Computed values

r²SCAN+rVV10//rev-vdW-DF2 gives CH2CH adsorbed on the (100) facet of NiAl with Al as the terminating layer (remark: the same calculation in rev-vdW-DF2 missed its lab check) a formation energy relative to CH4(g) and H2(g) of 1.33 eV.